DFT results

Q: What does DFT-PBEsol give for rhombohedral Ni3Fe (R-3m) ([11-20] axis strained uniaxially by +2%)?
A: The lattice constant c is 24.12 Å, the density is 9.060 g/cm³, the mean distance to the nearest neighbour is 2.454 Å, the shortest distance from Fe to its first shell of neighbours is 2.454 Å, the longest distance from Fe to its first shell of neighbours is 2.507 Å and the mean transverse strain is -0.599 %.

Experimentally, unstrained Mo3InTe3 (P63/m) has c = 4.581 Å.
Q: What does DFT-PBE give for hexagonal Mo3InTe3 (P63/m) ([11-20] axis strained uniaxially by -1%)?
A: The lattice constant c is 4.608 Å, the density is 7.083 g/cm³, the mean distance to the nearest neighbour is 2.863 Å, the shortest distance from Mo to its first shell of neighbours is 2.652 Å, the longest distance from Mo to its first shell of neighbours is 2.889 Å and the mean transverse strain is 0.228 %.

Q: What does rev-vdW-DF2 give for hexagonal B2NSb (P-6m2) (remark: doubtful)?
A: The lattice constant c is 7.339 Å.

Q: What does PBE+D3(BJ) give for rhombohedral TlGaSSe (R3m) (remark: doubtful)?
A: The lattice constant c is 23.88 Å.

Task: estimate the DFT-PBEsol result for rhombohedral Ga5AsSb4 (R3m) (+1% (10-10) biaxial strain).
Answer: lattice constant c 52.68 Å, density 5.449 g/cm³, mean distance to the nearest neighbour 2.591 Å, shortest distance from As to its first shell of neighbours 2.471 Å, longest distance from As to its first shell of neighbours 2.577 Å and strain normal to the (10-10) plane -0.638 %

Q: What does DFT (r2SCAN) give for trigonal lanthanum yttriate (P3m1) (+1.5% (10-10) biaxial strain)?
A: The lattice constant c is 6.081 Å, the density is 6.041 g/cm³, the mean distance to the nearest neighbour is 2.325 Å, the shortest distance from Y to its first shell of neighbours is 2.236 Å, the longest distance from Y to its first shell of neighbours is 2.245 Å and the strain normal to the (10-10) plane is -1.792 %.

Task: estimate the DFT-PBE result for Hg4S2SeTe (P3m1) (remark: doubtful).
Answer: lattice constant c 14.45 Å

Q: What does DFT-PBEsol give for tetragonal Ni2AsBr (P-4m2) ([100] axis strained uniaxially by +2.4%)?
A: The lattice constant c is 6.634 Å, the density is 6.255 g/cm³, the mean distance to the nearest neighbour is 2.302 Å, the shortest distance from Ni to its first shell of neighbours is 2.259 Å, the longest distance from Ni to its first shell of neighbours is 2.418 Å and the mean transverse strain is -0.534 %.